First-principles data

WSBr4 in I4
functional: r²SCAN
ion-clamped dielectric constant (r²SCAN): 4.49

AgC2O2 in C2/m
functional: r²SCAN
ion-clamped dielectric constant (r²SCAN): 4.28

scheelite thorium germanate
functional: r²SCAN
ion-clamped dielectric constant (r²SCAN): 4.11

triclinic CsHTe·H₂O in P1
functional: r²SCAN
ion-clamped dielectric constant (r²SCAN): 2.87